Task: estimate the DFT (PBEsol) result for ordered In<sub>0.5</sub>Al<sub>0.5</sub>Sb<sub>0.5</sub>As<sub>0.5</sub> (R3m).
Answer: density 4.899 g/cm³, mean distance to the nearest neighbour 2.556 Å, lattice constant a 4.338 Å, lattice constant c 21.12 Å and mean distance from Al to its 4 nearest neighbours 2.608 Å